## amorphous HfO$_2$ film surface with an areal OH density of 6.7/nm², reaction [C4H7O2]* + Hf(NMe2)4 → NMe2* + [C4H7O2]Hf(NMe2)3* (Hf(NMe2)4 = tetrakis(dimethylamido)hafnium) at a full inhibitor layer of butanoic acid (bound by nPrCOOH + OH* → C4H7O2* + H2O; 5.0 per nm²), less one molecule per cell,, surface cell area 1.19 nm²
ωB97M-V//r2SCAN+rVV10 results
remark: not checked against measurements; one patch of a glass that a learned potential made
ΔE$_r$ for forming the adsorbed products from the non-interacting reactants: 1.70 eV

## amorphous MoO3 with 4.1 OH per nm² (a model of molybdenum's native oxide), reaction [C2H5O]* + MoO2Cl2 → Cl* + [C2H5O]MoO2Cl at a full inhibitor layer of ethanol (bound by EtOH + OH* → C2H5O* + H2O; 3.4 per nm²), less one molecule per cell,, 1.46 nm² cell
HSE06-D3(BJ)//r2SCAN+rVV10 results
remark: not checked against measurements; one patch of a glass that a learned potential made
reaction energy from the separated reactants to the separated products: 0.19 eV

## bare copper(111), reaction SiMe2Cl2 → SiC2H6Cl* + Cl* (SiMe2Cl2 = dichlorodimethylsilane), surface cell area 0.88 nm²
RPBE//r2SCAN+rVV10 results
remark: not checked against measurements
ΔE$_r$ for forming the adsorbed products from the non-interacting reactants: 0.68 eV

## bare (100) face of TiN, reaction [C6H5O3P]H* + Ru(EtCp)2 → [C6H5O3P]Ru(EtCp)* + EtCpH (Ru(EtCp)2 = bis(ethylcyclopentadienyl)ruthenium) at a full inhibitor layer of phenylphosphonic acid (bound by PhPO3H2 → PC6H6O3* + ½ H2; 4.5 per nm²), less one molecule per cell,, surface cell area 1.78 nm²
r2SCAN+rVV10 results
remark: not checked against measurements
ΔE$_r$ for forming the adsorbed products from the non-interacting reactants: 2.02 eV
reaction energy from the separated reactants to the separated products: 2.59 eV

## bare ruthenium(0001), reaction [C6H5N]H* + Rh(acac)3 → [C6H5N]Rh(acac)2* + Hacac (Rh(acac)3 = tris(acetylacetonato)rhodium) at a full inhibitor layer of aniline (bound by aniline → C6H6N* + ½ H2; 1.9 per nm²), surface cell area 1.57 nm²
optB88-vdW//r2SCAN+rVV10 results
remark: not checked against measurements
ΔE$_r$ for forming the adsorbed products from the non-interacting reactants: -0.20 eV
reaction energy from the separated reactants to the separated products: 0.56 eV

## amorphous Al2O3 with 7.2 F per nm², reaction [C6H6N]H* + Hf(NMe2)4 → [C6H6N]Hf(NMe2)3* + HNMe2 (Hf(NMe2)4 = tetrakis(dimethylamido)hafnium) at a full inhibitor layer of aniline (bound by aniline → aniline*; 0.9 per nm²), 1.11 nm² cell
HSE06-D3(BJ)//r2SCAN+rVV10 results
remark: not checked against measurements; one patch of a glass that a learned potential made; the slab has a lower form
ΔE$_r$ for forming the adsorbed products from the non-interacting reactants: -1.51 eV
reaction energy from the separated reactants to the separated products: -0.66 eV

## bare molybdenum(110), reaction MoOF4 → MoOF3* + F* at a full inhibitor layer of acetic acid (bound by AcOH → C2H3O* + O* + ½ H2; 3.9 per nm²), surface cell area 1.54 nm²
rev-vdW-DF2//r2SCAN+rVV10 results
remark: not checked against measurements
ΔE$_r$ for forming the adsorbed products from the non-interacting reactants: -1.15 eV

## (101)-oriented α-cristobalite SiO$_2$ with single ≡Si–OH groups at a surface concentration of 4.9 nm⁻², reaction O-H* + Hf(MeCp)2Me(OMe) → O-Hf(MeCp)2Me* + MeOH (Hf(MeCp)2Me(OMe) = methoxo(methyl)bis(methylcyclopentadienyl)hafnium), surface cell area 1.63 nm²
rev-vdW-DF2//r2SCAN+rVV10 results
remark: not checked against measurements
ΔE$_r$ for forming the adsorbed products from the non-interacting reactants: -1.34 eV
reaction energy from the separated reactants to the separated products: -0.67 eV
desorption energy of the gaseous by-product: 0.68 eV

## Si(100)-(2×1) with one Si–NH$_2$ and one Si–H per dimer and all Si–NH$_2$ sites along the same edge of the row, reaction Si-H* + RuCp2 → Si-Ru(C5H5)* + CpH (RuCp2 = bis(cyclopentadienyl)ruthenium), surface cell area 1.18 nm²
HSE06-D3(BJ)//r2SCAN+rVV10 with a ωB97M-V cluster correction results
remark: not checked against measurements
ΔE$_r$ for forming the adsorbed products from the non-interacting reactants: 1.70 eV
reaction energy from the separated reactants to the separated products: 1.78 eV
desorption energy of the gaseous by-product: 0.07 eV

## θ-TaN(0001) terminated by a full layer of NH at the next N sites, reaction Mo(CO)6 → Mo(CO)5* + CO, surface cell area 0.89 nm²
rev-vdW-DF2//r2SCAN+rVV10 results
remark: not checked against measurements; a product has no bond to the surface, and might desorb; a structure isn't fully relaxed; its electronic state is in doubt
ΔE$_r$ for forming the adsorbed products from the non-interacting reactants: 0.63 eV
reaction energy from the separated reactants to the separated products: 0.82 eV
desorption energy of the gaseous by-product: 0.19 eV

## amorphous WO3 with 4.1 OH per nm² (a model of tungsten's native oxide), carrying the product of O-H* + Ru(dmbd)(CO)3 → O-Ru(CO)3(dmbd·H)*, reaction Ru(CO)3(dmbd·H)* + H2 → RuH(CO)3(dmbd·H)* + H* (with that H on an atom that held the fragment), surface cell area 1.46 nm²
r2SCAN+rVV10 results
remark: not checked against measurements; a product has no bond to the surface, and might desorb; one patch of a glass that a learned potential made; other bonds change too
ΔE$_r$ for forming the adsorbed products from the non-interacting reactants: -0.06 eV

## bare W(110), reaction Hf(NMe2)4 → C8H23HfN4* + H* (by C-H scission; Hf(NMe2)4 = tetrakis(dimethylamido)hafnium) at a full inhibitor layer of acetone (bound by acetone → C3H5O* + ½ H2; 4.7 per nm²), 1.48 nm² cell
r2SCAN+rVV10 results
remark: not checked against measurements; a product has no bond to the surface, and might desorb
ΔE$_r$ for forming the adsorbed products from the non-interacting reactants: 0.17 eV